First-principles data

| compound | symmetry | case | method | remark | magnetic moment [μB per atom] |
|---|---|---|---|---|---|
| VCu2AgO4 | C2/c | - | PBE+U | - | 0.0 |
| PtVTe4 | C2/m | - | optB88-vdW | - | 0.2 |
| PbFe2TiO6 | R3 | on the lattice of PbFe2SnO6 | GGA-PBE | - | 0.0 |
| OsMgO3 | R-3 | - | GGA-PBE | - | 0.2 |
| VBiTe4 | P2/m | -3.6% biaxial strain in the (001) plane | GGA-PBEsol | - | 0.1 |
| AlVCo3O6 | Cm | - | PBE+U | - | 0.0 |
| CsRb2Ni2F7 | I4/mmm | - | r²SCAN | - | 0.0 |
| Tl3Co | P4_2/mnm | - | MS2 | - | 0.3 |
| monoclinic copper(II) fluoride | P2_1/c | -4.5% uniaxial strain along [001], other dimensions held | GGA-PBE | not the ground state | 0.3 |
| Ni5CoFeMn | Pmm2 | +3.6% biaxial strain in the (001) plane | WC | - | 1.3 |
| V2HgP4O14 | P-1 | - | PBE+U | - | 0.2 |
| PrAu2Cd | Fm-3m | +1.5% biaxial strain in the (001) plane | GGA-PBEsol | not the ground state | 0.6 |
| SbFeO2F2 | C2/c | +1% biaxial strain in the (100) plane | GGA-PBEsol | - | 0.0 |
| Sr2MnFeO6 | Fm-3m | at 5 GPa | GGA-PBE | - | 0.7 |
| WMnSrBaO6 | F-43m | at 16 GPa | PBEsol+U | doubtful: the k-mesh, or the interpolation on it, may be too coarse | 0.4 |
| Fe2Co2PtNi3 | P4mm | -3% uniaxial strain along [001] | GGA-PBE | - | 1.4 |
| MnTe (manganese telluride) | P6_3/mmc | - | PW91 | - | 0.0 |
| CrBr2 | P-3m1 | - | HSE | - | 1.3 |
| Mn4InAlB4 | Cmmm | spins alternating (001) planes | AM05 | - | 0.0 |
| NiScCa3O6 | R-3c | - | r²SCAN | - | 0.1 |
| Fe2K2Ge2O7 | Cm | - | PBE+U | - | 0.6 |
| Ni2PtTeO6 | R3 | -2.4% uniaxial strain along [11-20], other dimensions held | GGA-PBE | - | 0.4 |
| CoPt2Fe | P4/mmm | - | LDA | - | 1.4 |
| Rh4FeCrGe2 | R-3m | - | r²SCAN | - | 1.1 |
| Mn2NiO3 | P-3m1 | -2.4% uniaxial strain along [0001] | GGA-PBE | doubtful: the cells may differ in a second way, such as a distortion that only some of them made, so their differences needn't come from the stated change | 1.8 |
| MoMn3Zn4 | P4/mmm | - | GGA-PBE | - | 1.2 |
| Ni2Co4MoTa | Amm2 | - | LDA | - | 0.1 |
| Fe2Mn | P-3m1 | -2% biaxial strain in the (0001) plane | GGA-PBEsol | - | 1.6 |
| CrBaSb2 | I4/mmm | at 4 GPa | LAK | - | 0.0 |
| Mn2YLa3O8 | P4mm | - | PBE+U | - | 0.0 |
| GaFe2Sb | P2_1 | - | GGA-PBE | - | 0.7 |
| Cr4Y2Ca6O15 | C2 | - | r²SCAN | - | 0.0 |